DFT results

crystal, case, method, remark, bond dissociation energy at 0 K [eV]
CBrI → CI + Br (gas phase), -, B2GP-PLYP-D3(BJ)//ωB97X-D3(BJ), not checked against measurements, 2.68
gas-phase dissociation Ti(tBu)Cl3 → TiCl3 + tBu, -, PBE0-D3(BJ)//ωB97X-D3(BJ), not checked against measurements, 1.86
the gas-phase dissociation GaH3(PH3) → GaH3 + PH3, -, r²SCAN-D4//ωB97X-D3(BJ), not checked against measurements, 0.57
gas-phase dissociation dmae → (CH3)2NCH2CHO + H, parent molecule: 2-dimethylaminoethoxyl radical, CCSD(T)//ωB97X-D3(BJ), not checked against measurements, 0.70
gas-phase dissociation SiF4(PMe3) → SiF3(PMe3) + F, -, r²SCAN-D4//ωB97X-D3(BJ), not checked against measurements, 6.40
gas-phase dissociation IrCp(NMe3) → IrCp + NMe3, -, r²SCAN-D4//ωB97X-D3(BJ), not checked against measurements, 1.81
gas-phase dissociation MoCl(PMe3) → Mo(PMe3) + Cl, -, B2GP-PLYP-D3(BJ)//ωB97X-D3(BJ), not checked against measurements; a ground state's spin is unsure, 5.09
the gas-phase dissociation GeF2(OH) → GeF2 + OH, -, PBE0-D3(BJ)//ωB97X-D3(BJ), not checked against measurements, 1.93
gas-phase dissociation Nb(OMe) → Nb + OCH3, -, PBE0-D3(BJ)//ωB97X-D3(BJ), not checked against measurements, 4.03
the gas-phase dissociation SnBrI → SnI + Br, -, r²SCAN-D4//ωB97X-D3(BJ), not checked against measurements, 3.35
gas-phase dissociation GaMe2(OH) → GaMe2 + OH, -, r²SCAN-D4//ωB97X-D3(BJ), not checked against measurements, 4.53
InOF → InF + O (gas phase), -, B2GP-PLYP-D3(BJ)//ωB97X-D3(BJ), not checked against measurements, 1.99
the gas-phase dissociation CFClBrI → CFClBr + I, -, ωB97M-V//ωB97X-D3(BJ), not checked against measurements, 1.82
the gas-phase dissociation Hdmap → CH2NMe2 + CH3CHOH, parent molecule: 1-dimethylamino-2-propanol, r²SCAN-D4//ωB97X-D3(BJ), not checked against measurements, 3.00
gas-phase dissociation Ta(O)Me → TaMe + O, -, ωB97M-V//ωB97X-D3(BJ), not checked against measurements; spin-contaminated, 7.81
the gas-phase dissociation InHMe → InH + CH3, -, ωB97M-V//ωB97X-D3(BJ), not checked against measurements, 1.15